| formula | case | functional | remark | activation barrier (from the adsorbed state) [eV] | transition-state energy (relative to the separated reactants) [eV] | reverse barrier [eV] |
|---|---|---|---|---|---|---|
| α-quartz SiO2(10-10) with 7.6 × 10¹⁴ vicinal silanols cm⁻² | etch step (*O)3Si(OH) + HF(g) → (*O)2SiF(OH) + *OH (HF breaking the Si-O back bond, with a neighbouring group of the surface as the proton's relay), 1.31 nm² cell | HSE06-D3(BJ)//r2SCAN+rVV10 | r2SCAN+rVV10 missed its lab check on barriers | 2.27 | 1.63 | 1.70 |